First-principles data

B8P2As2Bi3Sb (space group Pm)
functional: PBEsol+D3
remark: doubtful: it includes the strain energy of another functional's geometry
energy of mixing from B4PAsSb2 and B4PAsBi2 in the R3m structure: 1.210 meV/atom